{"compound": "silver niobium oxide (AgNbO3)", "space_group": "R-3, rhombohedral", "method": "MACE-MPA-0 (machine-learned potential)", "energy relative to the Pm-3m structure [meV/atom]": -42.45}